Computed values

According to DFT (r2SCAN), CaGe(BO3)2 (R-3) has a separation between the STH level and the top of the valence band of 2.22 eV and an energy gain upon hole self-trapping of 0.851 eV.